Simulation summary

Si(111):H with a single H on every topmost Si atom, surface Si atom (bonded to H and 3 Si; 0.9 Å below the adsorbate-free surface's top heavy atom) beside reacted Cl2 (split into 2 × Cl (on Si)), 0.87 nm⁻² coverage by r2SCAN ΔSCF on r2SCAN+rVV10 geometries (remark: other products may be lower) => core-level Si 2p3/2 binding energy (from the vacuum level of the adsorbate-free surface, calibrated to one measured line) 104.06 eV, core-level Si 2p3/2 binding-energy shift (relative to the substrate's own line) 0.07 eV, initial-state part of the Si 2p3/2 shift (relative to the substrate's own line) -0.12 eV, final-state (screening) part of the Si 2p3/2 shift (relative to the substrate's own line) 0.19 eV
reaction Ta((CH3)3CN)(N(CH3)2)2(NH3)* → Ta((CH3)3CN)(N(CH3)2)2* + NH3* on N-terminated ε-TaN(10-11) by optB88-vdW//rev-vdW-DF2 (remark: the same calculation in rev-vdW-DF2 missed its lab check) => activation barrier from the adsorbed reactant 0.40 eV